Computed values

Within r2SCAN+rVV10, orthorhombic ZnMg2O3 [Imm2] is found to have a volume per atom of 12 Å³ per atom. Ba2BiTaO6 [C2/m] was studied in r2SCAN meta-GGA, where its K_0 equals 137 GPa. A (104)-oriented surface of tetragonal SnInPd2Ba [P4/nmm] was studied in r2SCAN meta-GGA, where its surface energy σ equals 0.8 J/m². Within G0W0 with spin-orbit coupling, monoclinic ordered PbTe0.75Se0.25 [P2/c] is found to have a calculated band-gap energy of 0.3 eV. cubic TiSc3O6 [Ia-3] was studied in r2SCAN meta-GGA (remark: the magnetic order is undecided), where its total magnetic moment per atom equals 0.1 μ_B/atom. Within r2SCAN meta-GGA, tetragonal CoYC [P4_2/mmc] is found to have a total magnetic moment per atom of 0.0 μ_B/atom. Within r2SCAN+rVV10, c-BP is found to have a total magnetic moment per atom of 0.0 μ_B/atom. Ba3SrO4 [Amm2] was studied in diffusion Monte Carlo on cohesion (with LDA's fixed nodes), where its atomisation energy per atom calculated with diffusion QMC equals 5.02 eV atom⁻¹. Within AFQMC on cohesion (with the RPA's size correction), orthorhombic LiRb2Cl3 [Cmcm] is found to have an AFQMC atomization energy per atom of 3.41 eV atom⁻¹ and a proportion of the cohesion energy arising from correlation effects of 25 %. rhombohedral Sb4Te3 [R-3m] was studied in r2SCAN+D4, where its total magnetic moment per atom equals 0.0 μ_B/atom. Within derived from the RPA on the spins' coupling (on r2SCAN+U's orbitals), tetragonal V5Cs2O13 [I4mm] (remark: too small to rank the orders) is found to have a RPA energy of the ferromagnetic state relative to the most stable antiparallel order of 3.8 meV per magnetic atom. hexagonal GaSc3 [P6_3/mmc] was studied in r2SCAN meta-GGA, where its shear elastic modulus equals 42 GPa and its Young's modulus E equals 105 GPa.